the reaction SiHI* → SiH* + I* on Ni-terminated δ-Ni2Si(100) (axes b < a < c) by rev-vdW-DF2 -> Si-I separation at the saddle point for the dissociating bond 4.03 Å, absolute value of the transition-state imaginary frequency, frozen slab 29 cm-1, transition-state net Bader charge of the adsorbate 0.02 e, ZPE correction to E_a,fwd -0.03 eV
β-Si3N4(0001) with 6.0 NH2 and 6.0 NH per nm², etch step (*N)2(*NH)Si(NH2) + COF2(g) → (*N)2(*NH)SiF + NH2(COF)(g) (COF2 replacing NH2), 1.50 nm² cell by transition-state theory on rev-vdW-DF2//r²SCAN+rVV10 (remark: r2SCAN+rVV10 missed its lab check on barriers; a barrierless path may exist) -> common logarithm of the reaction frequency per free site in s⁻¹ at 25 °C, gas supplied at 1 Torr -1.2, common logarithm of the reaction frequency per free site in s⁻¹ at 250 °C, gas supplied at 1 Torr -0.6, common logarithm of the reaction frequency per free site in s⁻¹ at 600 °C, gas supplied at 1 Torr -0.2, log10 k_ads→TS (s⁻¹) at 25 °C, adsorbed state as reactant 3.1, log10 k_ads→TS (s⁻¹) at 250 °C, adsorbed state as reactant 7.1, log10 k_ads→TS (s⁻¹) at 600 °C, adsorbed state as reactant 9.2
monoclinic (P21/c) HfO2 with Sc on 6.25% of the cation sites and Ta on 6.25% of the cation sites, stress-free, one quasi-random Hf28Sc2Ta2O64 cell by r²SCAN+rVV10 (remark: not checked against measurements) -> shortest cell edge in the pseudocubic setting 5.079 Å, median of the three pseudocubic lattice parameters 5.172 Å, length of the longest pseudocubic cell edge 5.250 Å
adsorbate-free Mo(110), O atom (in OH; bonded to H, and to 2 Mo of the surface) of reacted MeSO3H (split into CH3OS (on Mo), O (on Mo) and OH (on Mo)), areal coverage of 0.89 per square nanometer by PBEsol ΔSCF on r²SCAN+rVV10 geometries (remark: not checked against measurements; other products may be lower) -> core-level O 1s binding-energy shift (relative to O bonded to H and S in gaseous MeSO3H, after adding the adsorbate-free surface's work function) -4.07 eV
SiCl4 adsorbate on Mo5Si3(110), Si-terminated by rev-vdW-DF2 (remark: this method missed its lab check on binding energies) -> free energy of adsorption with harmonic vibrational contributions at 200 °C and 10 Pa 0.78 eV, free energy of adsorption with harmonic vibrational contributions at 300 °C and 10 Pa 1.00 eV, free energy of adsorption with harmonic vibrational contributions at 400 °C and 10 Pa 1.23 eV
amorphous SiO2 film surface with an areal OH density of 4.1/nm², reaction OH* + MeSH → SMe* + H2O (MeSH = methanethiol), lateral cell area 1.45 nm², under 10 Pa of gas by transition-state theory on rev-vdW-DF2//r²SCAN+rVV10 (remark: this method missed its lab check on sticking probabilities; one patch of a glass that a learned potential made; the reference surface relaxed to a lower form; the slab has a lower form) -> log10 of the reverse rate constant in s⁻¹ at 250 °C 5.1, log10 of the reactive sticking probability at 250 °C -15.0
amorphous SiN:H containing 20 at.% hydrogen (modeled as Si44N62H26), reaction Si-N + CH3OH → Si-OCH3 + H-N of one molecule with one Si-N bond, at one 1.79 Å bond picked for a low transition state, with the attacked Si bonded to 1 H and 3 N, and the leaving N to 1 H and 2 Si at angles of 119° and 126° to the bond by transition-state theory on r²SCAN+rVV10 (remark: not checked against measurements; the glass is a bond-switching model; may be several orders of magnitude too high; includes a lasting rearrangement of the glass; no tunnelling or back reaction) -> log₁₀ of the pseudo-first-order rate constant per bond in s⁻¹, in equilibrium with gas at 1 bar and 25 °C 1.8
gas-phase electron-impact dissociative ionization NbF5(AsH3) + e⁻ → AsH3⁺ + NbF5 + 2e⁻ by ωB97M-V//ωB97X-D3(BJ) (remark: not checked against measurements) -> thermodynamic energy threshold E_thr at 0 K 10.08 eV
fluorinated (111)-oriented bixbyite Y2O3 surface with 3.1 μ-F per nm² by HSE06 ΔSCF on r²SCAN+rVV10 geometries (remark: its lab check passed, but had no case like this; its calibration, in a metal, may not carry over) -> vacuum-referenced Y 3d5/2 XPS binding energy of the interior component at a depth of roughly 4 Å (calibrated to a single measured peak) 161.03 eV
sigma-5 (210)[001] symmetric tilt grain boundary in fcc Rh with Sc impurity, one impurity atom per 0.81 nm² by RPBE (remark: the same calculation in r2SCAN missed its lab check) -> E_seg at the most favorable segregation site, relative to a substitutional site in bulk Rh (negative if bound) -0.56 eV
InGaZnO4 [P2/m], interstitial F next to interstitial F, Ga and Zn ordered in rows, charge 0, on the O site with 2 Ga at 1.89 to 1.90 Å and 2 Zn at 1.99 to 2.34 Å, atom: O with 1 O at 1.47 Å, 1 Ga at 1.94 Å and 1 Zn at 1.95 Å, part of the defect by HSE06 ΔSCF on r²SCAN geometries (remark: such values missed their lab check) -> O 1s core-level binding energy shift relative to the average over O sites in the perfect crystal 2.13 eV
amorphous InGa3Zn2O8 capped with amorphous HfO2, In atom (bonded to 7 O at 2.16 to 2.44 Å; 2.4 Å into the amorphous InGa3Zn2O8 from the interface) in a stack by HSE (remark: one small model of the interface) -> q_IAO(In) in the ground state 1.20 e
thermal ALD of RuSi on Ru/Si-terminated CsCl-type RuSi(110) from RuCp2, then Si2H6, doses: 10 Pa for 2 s then 100 Pa for 10 s, with 5 s purges by a mean-field microkinetic model on RPBE//rev-vdW-DF2 (worse than guessing on published processes) (remark: this model missed its lab check; growth from the precursor alone may be false; the model has no sink for the precursor's carbon, so any that stays limits growth; no growth of RuSi; that may be false, as this functional puts deposition too far uphill) -> net growth per cycle of ruthenium at a deposition temperature of 400 °C 0.00 atoms/nm², net growth per cycle of silicon at a deposition temperature of 400 °C 0.00 atoms/nm²
Si(100)-(2×1):H with one H bonded to each Si of every dimer, band of the rock of CH3 bonded to C (mixed with the C-C stretch of CH2 bonded to C and Si; wag of CH2 bonded to C and Si; the highest in wavenumber of 3 such; one mode per cell) at the reacting site after the step Si-H* + Si(nPr)Cl3 → Si-Si(nPr)Cl2* + HCl, cell area 1.2 nm² by GGA-PBEsol (remark: not checked against measurements; the product may have lower forms; rough, from few k-points) -> infrared intensity per cell, sum of the two in-plane polarizations 32 km/mol
a single Al adatom on Ag(111) by transition-state theory on RPBE with r²SCAN+rVV10's prefactor (remark: the same calculation in r2SCAN+rVV10 missed its lab check on barriers; only a scale, as the barrier is under 3 kT) -> adatom hop rate per path along the easy diffusion direction at 25 °C 3.8e+11 s⁻¹, adatom hop rate per path along the easy diffusion direction at 100 °C 5.5e+11 s⁻¹, adatom hop rate per path along the easy diffusion direction at 250 °C 8.5e+11 s⁻¹, adatom hop rate per path along the easy diffusion direction at 400 °C 1.1e+12 s⁻¹
c-boron phosphide, boron-site aluminum (AlB), 1 × 10²⁰ neutral defects per cubic centimeter by r²SCAN + T-matrix and Boltzmann transport (remark: this method missed its lab check) -> mean rate of pure mass-difference scattering of phonons by defects at 1.5 THz 0.0096 ns⁻¹, mean rate of pure mass-difference scattering of phonons by defects at 2 THz 0.031 ns⁻¹, mean rate of pure mass-difference scattering of phonons by defects at 3 THz 0.18 ns⁻¹, mean rate of pure mass-difference scattering of phonons by defects at 4 THz 0.68 ns⁻¹, mean rate of pure mass-difference scattering of phonons by defects at 6 THz 7.1 ns⁻¹, mean rate of pure mass-difference scattering of phonons by defects at 8 THz 24 ns⁻¹
pristine m-WO3(001), ordered monolayer of the amine C4H11N (R-NH2 → RNH2*, R = butyl) by r²SCAN+rVV10 on rev-vdW-DF2 geometries (remark: this kind of calculation missed its lab check) -> packing density with the lower energy per molecule (1.84 vs. 3.69) 1.84 molecules/nm²
single-layer GeS with the SnS-type structure, biaxial strain of +1%, optimized from a polar starting geometry by r²SCAN+rVV10 (remark: not checked against measurements) -> unit-cell length along the armchair direction 4.642 Å, zigzag lattice parameter a_zz 3.570 Å, thickness between the outermost atomic planes 2.59 Å, off-centre shift of the cations in the armchair direction 0.716 Å, in-plane 2D polarization 542 pC/m, Z_eff per metal atom over its polar displacement 3.9 e
gas-phase reaction AlH(CH3)2 + HI → Al(CH3)2I + H2 by ωB97M-V//ωB97X-D3(BJ) -> 298 K reaction enthalpy -145.6 kJ/mol, ΔG of reaction at 100 °C and 1 bar -136.1 kJ/mol, ΔG of reaction at 200 °C and 1 bar -133.7 kJ/mol, ΔG of reaction at 300 °C and 1 bar -131.5 kJ/mol, ΔG of reaction at 400 °C and 1 bar -129.3 kJ/mol
amorphous SiOₓ with x = 1.5 (modelled as Si44O66), reaction Si-O + H2O → Si-OH + H-O of one molecule with one Si-O bond, at one 1.65 Å bond picked for a low transition state, with the attacked Si bonded to 3 O and 1 Si, and the leaving O to 2 Si at an angle of 121° to the bond by rev-vdW-DF2 on r²SCAN+rVV10 geometries (remark: the same calculation in r2SCAN+rVV10 missed its lab check on reaction energies; the glass is a bond-switching model) -> product-state energy with the free molecule plus empty glass as the zero of energy (negative = more stable) -0.06 eV
ZrO2 (zirconia) [Pca21], zirconium-site gallium (GaZr) by r²SCAN -> gallium Bader net charge at a total defect charge of +1 2.02 e, gallium Bader net charge at a total defect charge of -1 2.01 e
wurtzite GaN alloyed with Ca and Ti at 12.5% and 12.5% of the cation sites, respectively, no applied stress, one SQS realization with cell contents Ga36Ca6Ti6N48 by GGA-PBEsol (remark: not checked against measurements) -> electromechanical coupling coefficient k_t² 3.9 %
ZnO (zinc oxide) [P63mc], 1/3[1-100](0001) slip, slip between the narrowly spaced planes (glide set), 10×10²⁰ conduction electrons per cubic centimetre by r²SCAN -> length of the slip vector, b 1.868 Å
gas-phase reaction SiCl4(py) → SiCl4 + pyridine, py: pyridine by CCSD(T)//PBE0-D3(BJ) (remark: not checked against measurements; a ligand is only loosely held) -> bond dissociation enthalpy, ΔH_298 12.0 kJ/mol
3C-SiC [F-43m], Ba on C's site, charge +4, no free-carrier scattering, 1e20 defects/cm³, 300 K, relaxation-time approximation by r²SCAN + T-matrix and Boltzmann transport (remark: this method missed its lab check on dopants that give free carriers; the defect's scattering is probably a little low) -> phonon frequency at 50% thermal conductivity accumulation 4.5 THz, phonon mean-free-path threshold below which 50% of heat conduction occurs 240 nm
adsorbate-free Cu(111), Cl atom (bonded to 3 Cu of the surface; one of 3 alike) of the adsorbed product of the step MoCl3* → MoCl2* + Cl* (earlier: MoCl5 dissociates at its bond to Cl, then the fragment gives Cl to the face), areal coverage of 1.14 per square nanometer by RPBE ΔSCF on r²SCAN+rVV10 geometries (remark: not checked against measurements; the product may have lower forms) -> Cl 2p3/2 binding energy plus the adsorbate-free surface's work function minus the 2p3/2 binding energy of Cl bonded to H in gaseous HCl -4.41 eV
interstitial H in a non-crystalline In-Ga-Zn mixed oxide (In:Ga:Zn = 5:1:6 by moles of metal), simulation cell of 162 atoms, sample ID 2 by HISS (remark: a learned potential made the glass; the activation energy is too high, to judge by measurements) -> percolation threshold energy for long-range hopping above the most stable site, charge state +1 1.25 eV
gas-phase dissociation BMe2(PH3)⁻ → BMe(PH3) + CH3⁻ by ωB97M-V//ωB97X-D3(BJ) (remark: not checked against measurements; a ground state's spin is unsure) -> ΔE of dissociation at 0 K 4.36 eV
bare Mo(110) vs. amorphous Si3N4 (4.3 nm⁻² NH2, 4.3 nm⁻² NH), initial uptake of Mo(CO)6 after the inhibitor ethanol (100 Pa; a full layer wherever it stays), partial pressure of the precursor: 10 Pa by transition-state theory on optB88-vdW//r²SCAN+rVV10 (no better than guessing on published processes) (remark: r2SCAN+rVV10 missed its lab check on sticking probabilities; first steps on ideal surfaces, not a film's selectivity; one patch of a glass that a learned potential made; the slab has a lower form; this approach missed its lab check on selectivity; uptake on Mo(110) is rough; uptake on Si3N4 is rough) -> log10 uptake rate on Mo(110) minus log10 uptake rate on Si3N4 at 150 °C -15.3, log10 uptake rate on Mo(110) minus log10 uptake rate on Si3N4 at 250 °C -12.9, log10 uptake rate on Mo(110) minus log10 uptake rate on Si3N4 at 350 °C -11.3
surface reaction Ti(CH3CH(CH2)CH3)F3(ads) → TiF3(ads) + CH3CH(CH2)CH3(ads) on Al-terminated γ-TiAl(110) by harmonic transition-state theory on r²SCAN+rVV10//rev-vdW-DF2 (remark: the same calculation in rev-vdW-DF2 missed its lab check on barriers; the energy of spin polarization is rev-vdW-DF2's; the slab's lower magnetic state isn't used) -> lg(k_rev/s⁻¹) at 300 °C, site-normalised, unit coverages 10.6
polar orthorhombic (Pca21) HfO2 with Mg on 3.12% of the cation sites and compensating vacancies on 1.56% of the O sites, (111) film at +2% biaxial strain, one quasi-random Hf31MgO63 cell, uniform polarization reversal with the polar and spacer layers swapping roles by r²SCAN+rVV10 (remark: another path to the same state is lower) -> transition-state volume per cation 35.27 Å^3, calculated electronic band gap (at the transition state) 4.42 eV
B2Nb2Os [P4/mnc], r2SCAN-optimized geometry by LAK + Boltzmann transport with a constant relaxation time (remark: the same calculation in r2SCAN missed its lab check on Hall coefficients for a constant mean free path) -> 295 K ordinary Hall coeff. (low field, B along a, − for electrons, + for holes) 4.52 ×10⁻¹⁰ m³/C, R_H (ordinary, B → 0, B ∥ c, T = 295 K, negative if electron-like) -7.83 ×10⁻¹⁰ m³/C, ordinary Hall coefficient R_0 in the weak-field limit at 295 K, averaged over directions (negative for electron-like carriers) 0.403 ×10⁻¹⁰ m³/C